Computed values

bare (100)-oriented TiN surface, ordered monolayer of the carboxylic acid C7HF5O2 (R-COOH → RCOO* + ½ H2, R = pentafluorophenyl), coverage 3.74 molecules nm⁻², 2 per surface cell / rev-vdW-DF2 (remark: this kind of calculation missed its lab check) / film thickness from the topmost atom of the uncoated substrate to the topmost atom of the monolayer, ignoring hydrogen: 8.0 angstrom
bare RuAl(110), ordered monolayer of the phosphonic acid C6H6F9O3P (R-PO(OH)2 → RPO3H* + ½ H2, R = 1H,1H,2H,2H-perfluorohexyl), 2.66 molecules per nm², 1 per cell / rev-vdW-DF2 (remark: this kind of calculation missed its lab check; r2SCAN+rVV10's magnetism here may be an artefact) / film thickness from the topmost atom of the uncoated substrate to the topmost atom of the monolayer, ignoring hydrogen: 8.8 angstrom
bare Ta(110), ordered monolayer of the amine C18H39N (R-NH2 → RNH2*, R = octadecyl), 5.21 molecules per nm², 2 per cell / rev-vdW-DF2 (remark: this kind of calculation missed its lab check) / film thickness from the topmost atom of the uncoated substrate to the topmost atom of the monolayer, ignoring hydrogen: 23.6 angstrom
bare (-111)-oriented monoclinic ZrO$_{2}$ surface, ordered monolayer of the thiol C11H24OS (R-SH → RS* + H*, R = 11-hydroxyundecyl, H* on a surface anion), coverage 4.51 molecules nm⁻², 2 per surface cell / rev-vdW-DF2 (remark: this kind of calculation missed its lab check; protons moved, so the layer isn't quite the equation's product) / film thickness from the topmost atom of the uncoated substrate to the topmost atom of the monolayer, ignoring hydrogen: 13.0 angstrom
bare α-Al2O3(1-102), ordered monolayer of the alcohol C4H10O (R-OH → RO* + H*, R = butyl, H* on a surface anion), 4.11 molecules per nm², 1 per cell / rev-vdW-DF2 (remark: this kind of calculation missed its lab check) / film thickness from the topmost atom of the uncoated substrate to the topmost atom of the monolayer, ignoring hydrogen: 5.1 angstrom
clean Al(111), ordered monolayer of the amine C4H11N (R-NH2 → RNH2*, R = butyl), coverage 4.15 molecules nm⁻², 2 per surface cell / rev-vdW-DF2 (remark: this kind of calculation missed its lab check) / film thickness from the topmost atom of the uncoated substrate to the topmost atom of the monolayer, ignoring hydrogen: 7.2 angstrom
bare Ti(0001), ordered monolayer of the phosphonic acid C12H27O3P (R-PO(OH)2 → RPO3H* + ½ H2, R = dodecyl), 3.37 molecules per nm², 1 per cell / rev-vdW-DF2 (remark: this kind of calculation missed its lab check; r2SCAN+rVV10's magnetism here may be an artefact; without spin, though the layer may be magnetic) / film thickness from the topmost atom of the uncoated substrate to the topmost atom of the monolayer, ignoring hydrogen: 12.4 angstrom
clean Ni(111), ordered monolayer of C6H6O (R-OH → RO* + ½ H2, R = phenyl), coverage 4.81 molecules nm⁻², 2 per surface cell / rev-vdW-DF2 (remark: this kind of calculation missed its lab check) / film thickness from the topmost atom of the uncoated substrate to the topmost atom of the monolayer, ignoring hydrogen: 5.5 angstrom